DFT results

- Hf1 Ru1 Sc4(110) [P4/mmm], 9.0 Å film: PET-OMAD-S (machine-learned potential) surface formation energy 1.32 J/m²
- Co4 Mg1 Ti3 [R-3m], Ti_Mg^{0} defect, 32-atom cell, from the pure elements: PET-OMat-S (machine-learned potential) defect formation energy -0.61 eV
- CaRu2Ga5 [C2/m]: HISS atomic volume 17.1 Å^3/atom
- Au1 In2 Pd1(110) [P4/mmm], 7.0 Å film: DFT-r2SCAN work function Φ 4.51 eV
- Nb14 Sb1 Ta1 [P4/mmm], Vac_Nb^{0} defect (site 1 of 5), 32-atom cell, from the pure elements: PET-OMat-S (machine-learned potential) defect formation energy 2.70 eV
- MnAu3, (100) film, about 8 Å thick, with Cu for the outermost Au: DFT-HSE06 work function Φ 3.67 eV
- Sc3Ir2Cu [P4/mmm]: PET-OMAD-S (machine-learned potential) softest optical mode frequency at q = 0 (negative if unstable) 79.52 1/cm
- Ge1 K1 S5 Ta1 [P-1]: DD-r²SCANH calculated max. energy gap near EF 2.034 eV, calculated occupied-unoccupied gap 2.034 eV
- InNbO4 (indium niobate) [Pnc2]: DFT-r2SCAN calculated max. energy gap near EF 3.833 eV, calculated occupied-unoccupied gap 3.833 eV
- Ba1 Co4 P4 Y1(101) [P4/mmm], 3.5 Å film: DFT-r2SCAN (remark: doubtful) surface formation energy 1.29 J/m²
- InGaAlP3 [Cmc21], (110) surface, 3.9 Å film: r²SCAN+D3(BJ) E_vac − E_VBM 5.93 eV
- C3 N2 Zr6 [C2/m]: DFT-r2SCAN shortest interatomic distance 2.224 Å
- CdGa4Bi4S [R3m]: PET-OMAD-S (machine-learned potential) Hill-averaged shear modulus GH 16.60 GPa, Hill-averaged Young's modulus 44.05 GPa, single-crystal elastic constant C11 68.53 GPa, single-crystal elastic constant C12 31.37 GPa, single-crystal elastic constant C13 26.13 GPa, single-crystal elastic constant C33 76.35 GPa
- LaPtGe3 [I4mm], (100) surface, 4.5 Å film: HISS (remark: doubtful: it includes the strain energy of another functional's geometry) surface formation energy 0.93 J/m²
- LaSc2Rh9 [C2/m], (100) surface, 4.2 Å film: DFT-PBEsol calculated bandgap 0.00 eV
- ordered V2Mo0.25W0.75Ni [I4/mmm]: HSE12 (remark: doubtful: the cell and its end members may not have kept one structure) excess enthalpy over a mechanical mixture of P4/mmm V2MoNi and P4/mmm V2WNi 2.643 meV per atom
- Ba4 Co1 O8 Ta1 [Cmmm], Cs_Ba defect (site 2 of 2), 1 in 12: DFT-HSE06 (remark: doubtful: the run may have ended in a false, metastable or unconverged electronic or spin state) calculated max. energy gap near EF 0.889 eV, calculated occupied-unoccupied gap 0.129 eV, total magnetic moment per cell 7 μB, largest local magnetic moment (spin contribution) 2.254 μB
- BaGa4Al3 [P4/mmm], Zn substituting for Al (8-fold site), 8.33% Zn: r²SCAN+SOC density of electronic states g(E) within roughly 0.4 eV on either side of the Fermi level 0.263 states/eV per atom
- Au1 In4 Pd1 Sr2 [Amm2], Ni_Pd defect, 1 in 4: DFT-PBEsol substitution energy 1.11 eV
- In1 Mg1 Ni2 [P4/mmm]: DFT-r2SCAN lattice parameter a 4.253 Å, unit cell dimension c 3.176 Å
- Pt5PdCu6 [P2/m], (001) surface, 19.5 Å film: HSE12s work function Φ 5.23 eV
- LaIr2Zn2B [P4/mmm], neutral Zn-on-B antisite, 24-atom cell: vdW-DF-cx density of electronic states g(E) within roughly 0.4 eV on either side of the Fermi level 0.333 states/eV per atom
- Au2SnSb [R3m], (11-20) surface, 4.1 Å film: MS-B86bl density of electronic states g(E) within roughly 0.2 eV on either side of the Fermi level 0.465 states/eV per atom
- SbTeI [C2/m], Br substituting for Te, 1 in 12: r²SCAN+D3(BJ) calculated max. energy gap near EF 0.825 eV, calculated occupied-unoccupied gap 0.000 eV [measured: undoped SbTeI (phase not stated): optical gap = 1.28 eV (in the basal plane, light polarised E perpendicular to c)]